{"formula": "CrAl3", "sg": "I4/mmm", "xc": "r²SCAN-L", "remark": "not the ground state", "density of states within about 0.2 eV of the Fermi level [states/eV per atom]": 0.355, "spin polarisation near the Fermi level [%]": -0.98, "largest spin moment on one atom [μB]": 2.513}
{"formula": "La2Pd3CuSi4", "sg": "P-4m2", "xc": "vdW-DF-cx", "remark": "doubtful", "density of states within about 0.2 eV of the Fermi level [states/eV per atom]": 0.480}
{"formula": "V2PdAu", "sg": "P4/mmm", "xc": "LDA", "density of states within about 0.2 eV of the Fermi level [states/eV per atom]": 1.036, "mean Fermi velocity [10⁵ m/s]": 3.026, "shear modulus (Hill average) [GPa]": 99.97, "Young's modulus (Hill average) [GPa]": 262.2, "elastic constant C11 [GPa]": 302.7, "elastic constant C12 [GPa]": 228.1}
{"formula": "FeCo5Ga4", "sg": "P4/mmm", "case": "(100) in-plane biaxial strain of +1.6%, no out-of-plane cell relaxation", "xc": "r2SCAN", "remark": "doubtful", "density of states within about 0.2 eV of the Fermi level [states/eV per atom]": 0.332, "spin polarisation near the Fermi level [%]": 10.92, "largest spin moment on one atom [μB]": 3.025}
{"formula": "Pt3TeSe3S2", "sg": "Cm", "case": "-4.5% biaxial strain parallel to (010)", "xc": "HSE06", "density of states within about 0.2 eV of the Fermi level [states/eV per atom]": 0.104}
{"formula": "Au2CuSn", "sg": "Fm-3m", "xc": "WC", "density of states within about 0.2 eV of the Fermi level [states/eV per atom]": 0.269, "mean Fermi velocity [10⁵ m/s]": 8.966}
{"formula": "AgCu", "sg": "R-3m", "xc": "r2SCAN", "density of states within about 0.2 eV of the Fermi level [states/eV per atom]": 0.272, "mean Fermi velocity [10⁵ m/s]": 12.84}
{"formula": "Hf2VS6", "sg": "R-3", "case": "-3% biaxial strain parallel to (0001)", "xc": "r²SCAN+D3(BJ)", "density of states within about 0.2 eV of the Fermi level [states/eV per atom]": 0.436, "spin polarisation near the Fermi level [%]": 94.04, "largest spin moment on one atom [μB]": 1.197}
{"formula": "WRh7", "sg": "Fm-3m", "xc": "PBEsol", "density of states within about 0.2 eV of the Fermi level [states/eV per atom]": 0.910, "shear modulus (Hill average) [GPa]": 177.4, "Young's modulus (Hill average) [GPa]": 446.4, "elastic constant C11 [GPa]": 483.6, "elastic constant C12 [GPa]": 219.4, "elastic constant C44 [GPa]": 216.1}
{"formula": "La3Mg4Lu", "sg": "P4/mmm", "case": "+0.75% biaxial strain in the (001) plane", "xc": "r2SCAN", "density of states within about 0.2 eV of the Fermi level [states/eV per atom]": 1.070, "energy relative to the unstrained cell [meV/atom]": 0.548, "mean in-plane stress, positive in tension [GPa]": 0.313}
{"formula": "AlScPt2Ga2", "sg": "P-3m1", "xc": "SCAN", "density of states within about 0.2 eV of the Fermi level [states/eV per atom]": 0.375}
{"formula": "CrPtPdNi", "sg": "P2/m", "xc": "r²SCAN+rVV10", "remark": "not the ground state", "density of states within about 0.2 eV of the Fermi level [states/eV per atom]": 1.108, "mean Fermi velocity [10⁵ m/s]": 3.374, "spin polarisation near the Fermi level [%]": 23.34, "largest spin moment on one atom [μB]": 3.447}
{"formula": "Hf5Se3S", "sg": "Cm", "xc": "optB88-vdW", "density of states within about 0.2 eV of the Fermi level [states/eV per atom]": 0.483}
{"formula": "AuSnBi", "sg": "P3m1", "xc": "WC", "density of states within about 0.2 eV of the Fermi level [states/eV per atom]": 0.460, "mean Fermi velocity [10⁵ m/s]": 10.96}
{"formula": "VFe2S4", "sg": "Cm", "xc": "PBEsol", "density of states within about 0.2 eV of the Fermi level [states/eV per atom]": 0.612}
{"formula": "VIrCoGe", "sg": "P4mm", "xc": "PBEsol", "density of states within about 0.2 eV of the Fermi level [states/eV per atom]": 1.356, "mean Fermi velocity [10⁵ m/s]": 1.946}
{"formula": "PtPd5", "sg": "C2/m", "xc": "r²SCAN-L", "density of states within about 0.2 eV of the Fermi level [states/eV per atom]": 2.160}
{"formula": "AgCuPS4", "sg": "I-4", "xc": "SCAN+rVV10", "density of states within about 0.2 eV of the Fermi level [states/eV per atom]": 0.637}
{"formula": "Sr2In6Pb", "sg": "P-3m1", "xc": "PBEsol", "density of states within about 0.2 eV of the Fermi level [states/eV per atom]": 0.453, "shear modulus (Hill average) [GPa]": 14.91, "Young's modulus (Hill average) [GPa]": 39.84, "elastic constant C11 [GPa]": 60.10, "elastic constant C12 [GPa]": 30.96, "elastic constant C13 [GPa]": 30.59}
{"formula": "Na4Si3Ge", "sg": "Pmm2", "case": "-1% biaxial strain parallel to (010)", "xc": "WC", "density of states within about 0.2 eV of the Fermi level [states/eV per atom]": 0.256}
{"formula": "CoIrNiAl", "sg": "Pmmm", "xc": "PBEsol+SOC", "density of states within about 0.2 eV of the Fermi level [states/eV per atom]": 1.233, "largest spin moment on one atom [μB]": 1.028, "largest orbital moment on one atom, in size [μB]": 0.072}
{"formula": "Mg2Y6N", "sg": "Fm-3m", "case": "-1.6% biaxial strain parallel to (001)", "xc": "LDA", "density of states within about 0.2 eV of the Fermi level [states/eV per atom]": 1.244}
{"formula": "Y3IrAl3SnGe", "sg": "P-6", "case": "[11-20] axis strained uniaxially by -1.5%", "xc": "PBEsol", "density of states within about 0.2 eV of the Fermi level [states/eV per atom]": 0.258, "energy relative to the unstrained cell [meV/atom]": 1.918, "uniaxial stress, positive in tension [GPa]": -2.059}
{"formula": "Cr2W5", "sg": "C2/m", "case": "(010) in-plane biaxial strain of +2.4%, no out-of-plane cell relaxation", "xc": "PBEsol", "density of states within about 0.2 eV of the Fermi level [states/eV per atom]": 0.562, "energy relative to the unstrained cell [meV/atom]": 34.97, "mean in-plane stress, positive in tension [GPa]": 15.55}
{"formula": "V6O", "sg": "P-31m", "xc": "vdW-DF-cx", "density of states within about 0.2 eV of the Fermi level [states/eV per atom]": 1.419}
{"formula": "Sn5GeSi4", "sg": "Cm", "xc": "optPBE-vdW", "density of states within about 0.2 eV of the Fermi level [states/eV per atom]": 0.030}
{"formula": "ScSnN2", "sg": "P4/mmm", "xc": "HSE06", "density of states within about 0.2 eV of the Fermi level [states/eV per atom]": 0.222, "mean Fermi velocity [10⁵ m/s]": 9.410}
{"formula": "Ba3GeAlSn2", "sg": "Imm2", "case": "[100] axis strained uniaxially by -4.5%", "xc": "WC", "density of states within about 0.2 eV of the Fermi level [states/eV per atom]": 0.548}
{"formula": "NbPt2Al3", "sg": "P4/mmm", "xc": "AM05", "density of states within about 0.2 eV of the Fermi level [states/eV per atom]": 0.426}
{"formula": "Ir3Ge", "sg": "Pm-3m", "case": "in the unit cell of Ni3Ge", "xc": "rVV10", "density of states within about 0.2 eV of the Fermi level [states/eV per atom]": 0.835, "mean Fermi velocity [10⁵ m/s]": 3.281, "shear modulus (Hill average) [GPa]": 260.3, "Young's modulus (Hill average) [GPa]": 703.0, "elastic constant C11 [GPa]": 983.1, "elastic constant C12 [GPa]": 681.4}
{"formula": "CsZn4As3", "sg": "P4/mmm", "xc": "LDA", "density of states within about 0.2 eV of the Fermi level [states/eV per atom]": 0.064}
{"formula": "TaPtS2Se2", "sg": "P2/m", "xc": "HSE06+D3(BJ)", "density of states within about 0.2 eV of the Fermi level [states/eV per atom]": 0.322}